## isolated neutral S–Ar diatomic system, zero of energy at infinitely separated atoms, lowest electronic state obtained
scalar-relativistic Hartree-Fock results
remark: not checked against measurements
interaction energy (1.6 Å apart): 7.463 eV
interaction energy (1.8 Å apart): 4.263 eV
interaction energy (2 Å apart): 3.005 eV
interaction energy (2.2 Å apart): 2.209 eV
interaction energy (2.4 Å apart): 1.231 eV
interaction energy (2.6 Å apart): 0.675 eV

## isolated neutral Tc–Ag diatomic system, zero of energy at infinitely separated atoms, lowest electronic state obtained
scalar-relativistic CCSD(T) results
remark: not checked against measurements; less sure, as one determinant describes the pair poorly
interaction energy (0.45 Å apart): 3954.3 eV
interaction energy (1.4 Å apart): 36.16 eV
interaction energy (1.6 Å apart): 15.79 eV
interaction energy (2.4 Å apart): -0.834 eV

## an isolated pair of neutral Se and Xe atoms, lowest electronic state found, relative to the separate atoms
scalar-relativistic LDA results
remark: not checked against measurements
interaction energy (1.3 Å apart): 68.77 eV
interaction energy (1.4 Å apart): 46.53 eV
interaction energy (1.5 Å apart): 31.12 eV
interaction energy (1.6 Å apart): 20.51 eV
interaction energy (1.8 Å apart): 8.351 eV
interaction energy (2 Å apart): 2.930 eV

## an isolated pair of neutral Ar and I atoms, lowest electronic state found, relative to the separate atoms
scalar-relativistic ωB97M-V results
remark: not checked against measurements
interaction energy (0.6 Å apart): 1000.7 eV
interaction energy (0.7 Å apart): 603.2 eV
interaction energy (0.8 Å apart): 386.9 eV
interaction energy (0.9 Å apart): 260.3 eV
interaction energy (1 Å apart): 179.7 eV
interaction energy (1.1 Å apart): 125.5 eV

## isolated neutral Mo–Ta diatomic system, zero of energy at infinitely separated atoms, lowest electronic state obtained
scalar-relativistic r²SCAN results
remark: not checked against measurements
interaction energy (0.8 Å apart): 603.7 eV
interaction energy (0.9 Å apart): 355.6 eV
interaction energy (1 Å apart): 210.6 eV

## isolated neutral N–Ir diatomic system, zero of energy at infinitely separated atoms, lowest electronic state obtained
scalar-relativistic ωB97M-V results
remark: not checked against measurements; lacks spin-orbit coupling, which matters here
interaction energy (0.8 Å apart): 134.6 eV
interaction energy (0.9 Å apart): 73.38 eV
interaction energy (1 Å apart): 38.59 eV
interaction energy (1.1 Å apart): 18.39 eV
interaction energy (1.2 Å apart): 6.653 eV
interaction energy (1.3 Å apart): 0.042 eV

## an isolated pair of neutral Sb and Au atoms, lowest electronic state found, relative to the separate atoms
scalar-relativistic MP2 results
remark: not checked against measurements
interaction energy (0.9 Å apart): 524.0 eV
interaction energy (1 Å apart): 333.1 eV
interaction energy (1.1 Å apart): 215.1 eV
interaction energy (1.2 Å apart): 139.4 eV
interaction energy (1.3 Å apart): 89.11 eV
interaction energy (1.4 Å apart): 56.23 eV

## isolated neutral C–Rb diatomic system, zero of energy at infinitely separated atoms, lowest electronic state obtained
scalar-relativistic MP2 results
remark: not checked against measurements
interaction energy (0.9 Å apart): 72.53 eV
interaction energy (1 Å apart): 45.02 eV
interaction energy (1.1 Å apart): 28.14 eV
interaction energy (1.2 Å apart): 17.85 eV
interaction energy (1.3 Å apart): 11.54 eV
interaction energy (1.4 Å apart): 7.613 eV

## isolated neutral Si–P diatomic system, zero of energy at infinitely separated atoms, lowest electronic state obtained
scalar-relativistic Hartree-Fock results
remark: not checked against measurements
interaction energy (0.9 Å apart): 86.37 eV
interaction energy (1 Å apart): 59.33 eV
interaction energy (1.1 Å apart): 40.64 eV
interaction energy (1.2 Å apart): 27.05 eV
interaction energy (1.3 Å apart): 17.14 eV
interaction energy (1.4 Å apart): 10.14 eV

## isolated neutral Nb–Tc diatomic system, zero of energy at infinitely separated atoms, lowest electronic state obtained
scalar-relativistic r²SCAN results
remark: not checked against measurements
interaction energy (0.7 Å apart): 858.9 eV
interaction energy (0.8 Å apart): 513.7 eV
interaction energy (0.9 Å apart): 301.6 eV

## an isolated pair of neutral K and Lu atoms, lowest electronic state found, relative to the separate atoms
scalar-relativistic PBE0 results
remark: not checked against measurements
interaction energy (1.3 Å apart): 44.37 eV
interaction energy (1.4 Å apart): 31.27 eV
interaction energy (1.5 Å apart): 22.22 eV
interaction energy (1.6 Å apart): 15.93 eV
interaction energy (1.8 Å apart): 8.356 eV
interaction energy (2 Å apart): 4.523 eV

## isolated neutral Rb–Nb diatomic system, zero of energy at infinitely separated atoms, lowest electronic state obtained
scalar-relativistic LDA results
remark: not checked against measurements
interaction energy (2.2 Å apart): 0.580 eV
interaction energy (2.4 Å apart): -0.343 eV
interaction energy (2.6 Å apart): -0.783 eV
interaction energy (2.8 Å apart): -0.966 eV